Computed values

AuZn2AlTe4 (I-42m)
functional: r2SCAN
conduction-band effective mass: 0.10 mₑ

ZrSi2C3 (No. 44)
functional: PBEsol
remark: doubtful: the gap is so narrow that the bands may be inverted
conduction-band effective mass: 0.32 mₑ

BaYNO (P4/mmm)
functional: SCAN
conduction-band effective mass: 0.29 mₑ

CaZnW2O8 (No. 82)
functional: HSE06
conduction-band effective mass: 0.94 mₑ

AgZrPO5 (No. 15)
functional: PBEsol
conduction-band effective mass: 0.55 mₑ

NiPtO3 (No. 148)
functional: PBEsol
remark: doubtful
conduction-band effective mass: 2.73 mₑ

Ba2Sn3O8 (No. 12)
functional: r²SCAN+D3(BJ)-ATM
conduction-band effective mass: 0.38 mₑ

Ge6S2Te3Se (Cm)
functional: EV93
conduction-band effective mass: 0.17 mₑ

NbVO5 (No. 31)
functional: PBEsol
conduction-band effective mass: 1.38 mₑ

CsVOBrCl3 (P1)
functional: PBEsol
remark: doubtful
conduction-band effective mass: 2.29 mₑ

CaMgSe2 (No. 160)
functional: LDA
conduction-band effective mass: 0.82 mₑ

KNaCdSe2 (No. 119)
functional: LDA
conduction-band effective mass: 0.14 mₑ

Mg2GeO4 (No. 70)
functional: r2SCAN
conduction-band effective mass: 0.35 mₑ

LiLuNiSn (No. 216)
functional: mBJ
conduction-band effective mass: 0.60 mₑ

Rb2LaAgI6 (No. 164)
functional: HSE06
conduction-band effective mass: 0.59 mₑ

Ba3Sc4O9 (No. 148)
functional: SCAN+rVV10
conduction-band effective mass: 2.00 mₑ

Mg2HgP2 (P3m1)
functional: GLLB-SC
remark: doubtful
conduction-band effective mass: 0.26 mₑ

Sr2CN2F2 (No. 164)
functional: r2SCAN
conduction-band effective mass: 0.61 mₑ

TiSiC2 (No. 160)
functional: PBEsol
remark: doubtful
conduction-band effective mass: 0.77 mₑ

Li2PbSe3 (No. 44)
functional: r2SCAN
conduction-band effective mass: 0.33 mₑ

Mg2Zn3CdSe2Te4 (No. 5)
functional: PBEsol
conduction-band effective mass: 0.11 mₑ

Pb4Sn2S2Te3Se (No. 5)
functional: HSE06
remark: doubtful
conduction-band effective mass: 0.15 mₑ

CsNaCdO2 (No. 12)
functional: HSE06
conduction-band effective mass: 0.32 mₑ

Cd5S3SeTe (No. 160)
functional: MS-PBEl
remark: doubtful: the gap is so narrow that the bands may be inverted
conduction-band effective mass: 0.09 mₑ